Task: estimate the LDA result for tetragonal CoAgCu(1 1 0) surface in I4mm, No. 107 (d_slab = 7.4 Å).
Answer: surface energy 1.74 J m⁻²

Q: What does LDA give for tetragonal niobium arsenide(1 1 0) surface in I4_1md, No. 109 (d_slab = 6.1 Å) (remark: doubtful: it includes the strain energy of another functional's geometry)?
A: The surface energy is 2.28 J m⁻².

Q: What does EAM (force field) give for monoclinic Au5Ag(1 1 0) surface in C2/m, No. 12 (d_slab = 10.9 Å)?
A: The surface energy is 1.18 J m⁻².

Task: estimate the r2SCAN+rVV10 result for orthorhombic platinum silicide(0 1 0) surface in Pnma, No. 62 (d_slab = 3.6 Å) (remark: doubtful: it includes the strain energy of another functional's geometry).
Answer: surface energy 1.46 J m⁻²

Q: What does rVV10 give for orthorhombic Ru5Ni(1 0 0) surface in Pmn2_1, No. 31 (d_slab = 8.1 Å) (remark: doubtful: it includes the strain energy of another functional's geometry)?
A: The surface energy is 3.26 J m⁻².

Task: estimate the vdW-DF result for the (111) surface of Ag3Zn in Pm-3m (9.2 Å film).
Answer: surface energy 0.85 J m⁻²

Q: What does GGA-PBE give for rhombohedral cadmium germanium nitride(11-20) surface in R3m, No. 160 (d_slab = 6.7 Å)?
A: The surface energy is 0.56 J m⁻².

Q: What does GGA-PBE give for zinc-blende gallium arsenide(1 1 0) surface in F-43m, No. 216 (d_slab = 16.3 Å)?
A: The surface energy is 0.57 J m⁻².
When the (110) surface of GaAs (F-43m) is measured, the surface energy is 0.73 J/m² (single crystal, (110) face, indentation bend fracture).

Task: estimate the rSCAN result for monoclinic Sn2GeSi(0 1 0) surface in Cm, No. 8 (d_slab = 8.3 Å) (remark: doubtful: it includes the strain energy of another functional's geometry).
Answer: surface energy 0.56 J m⁻²

Q: What does GGA-PBE give for 3C-silver(1 1 1) surface (d_slab = 14.0 Å) (remark: doubtful: it includes the strain energy of another functional's geometry)?
A: The surface energy is 0.70 J m⁻².
In the lab, Ag (Fm-3m) shows a mean surface energy of 1.14 J/m² (crystal-vapour).

Q: What does RPBE give for face-centered cubic platinum(0 0 1) surface (d_slab = 17.6 Å) (remark: doubtful: it includes the strain energy of another functional's geometry)?
A: The surface energy is 1.61 J m⁻².
Measurements on Pt (Fm-3m) find a mean surface energy of 2.28 J/m² (polycrystal).

Q: What does GGA-PBE give for the (001) surface of CdHfO3 in C2/m (21.2 Å film)?
A: The surface energy is 0.82 J m⁻².